First-principles data

Formula  Space group  Method  Result
SrSn2F6  C2/c  r²SCAN  shortest Sn–F distance 2.08 Å; shortest Sr–F distance 2.45 Å
quadruple perovskite Cs4Bi2MnCl12  -  r²SCAN+U+rVV10  shortest Mn–Cl distance 2.51 Å; shortest Bi–Cl distance 2.58 Å; shortest Cs–Cl distance 3.71 Å
Th3P4-type La3Te4  -  r²SCAN+rVV10  shortest La–Te distance 3.26 Å
Sr2MnZrO6  Fm-3m  r²SCAN+U  shortest Mn–O distance 1.90 Å; shortest Zr–O distance 2.06 Å; shortest Sr–O distance 2.80 Å
Cu2MgSiTe4  I-42m  r²SCAN+rVV10  shortest Si–Te distance 2.54 Å; shortest Cu–Te distance 2.56 Å; shortest Mg–Te distance 2.80 Å
zinc blende AlSb  -  r²SCAN+rVV10  shortest Al–Sb distance 2.67 Å
K3IrH6  Fm-3m  r²SCAN  shortest Ir–H distance 1.67 Å; shortest K–H distance 2.50 Å
Y3RuO6  R-3  r²SCAN  shortest Ru–O distance 2.03 Å; shortest Y–O distance 2.26 Å
2H-NbS2  -  r²SCAN+rVV10  shortest Nb–S distance 2.48 Å
W(PO4)F  C2/c  r²SCAN+U  shortest P–O distance 1.53 Å; shortest W–O distance 1.99 Å; shortest W–F distance 2.06 Å
Sc2Se3  C2/m  r²SCAN  shortest Sc–Se distance 2.69 Å
MoP4  C2/c  r²SCAN  dNN(P–P) 2.20 Å; shortest Mo–P distance 2.39 Å
InS  R3m  r²SCAN+rVV10  shortest In–S distance 2.61 Å
BiCu(PO4)2  P21/m  r²SCAN  shortest P–O distance 1.51 Å; shortest Cu–O distance 1.87 Å; shortest Bi–O distance 2.19 Å
BaTi2O5  C2/m  r²SCAN  shortest Ti–O distance 1.72 Å; shortest Ba–O distance 2.70 Å
Ag6SiO4(SeO4)  I41/amd  r²SCAN  shortest Se–O distance 1.65 Å; shortest Si–O distance 1.65 Å; shortest Ag–O distance 2.20 Å
Sr5Au2O8  I4/mmm  r²SCAN  shortest Au–O distance 2.03 Å; shortest Sr–O distance 2.53 Å
CuFeP2O7  P1  r²SCAN+U  shortest P–O distance 1.50 Å; shortest Cu–O distance 1.97 Å; shortest Fe–O distance 1.97 Å
MgCrSF5  P-1  r²SCAN+U  dNN(S–S) 1.89 Å; shortest Cr–F distance 1.91 Å; shortest Mg–F distance 1.94 Å
SiO2  I-42d  r²SCAN  shortest Si–O distance 1.61 Å
ZnGa2S4  P-42m  r²SCAN  shortest Ga–S distance 2.29 Å; shortest Zn–S distance 2.33 Å
LiNi2P2  I4/mmm  r²SCAN  dNN(P–P) 2.16 Å; shortest Ni–P distance 2.22 Å; shortest Li–P distance 2.85 Å
CaMn2SnO6  R3  r²SCAN+U  shortest Mn–O distance 1.90 Å; shortest Sn–O distance 2.06 Å; shortest Ca–O distance 2.28 Å
CaMoN3  C2/m  r²SCAN  dNN(N–N) 1.37 Å; shortest Mo–N distance 1.76 Å; shortest Ca–N distance 2.42 Å